Sn$_4$Pd$_{15}$Ta [P4/mmm, no. 123] / r2SCAN / interband ε2 (0.5 eV): 41 / interband ε2 (0.75 eV): 41 / interband ε2 (1 eV): 44 / interband ε2 (1.25 eV): 53 / interband ε2 (1.5 eV): 49 / interband ε2 (2 eV): 33
InPt$_2$AcLi [I-4m2, no. 119] / r2SCAN / interband ε2 (0.5 eV): 55 / interband ε2 (0.75 eV): 68 / interband ε2 (1 eV): 52 / interband ε2 (1.25 eV): 30 / interband ε2 (1.5 eV): 16 / interband ε2 (2 eV): 10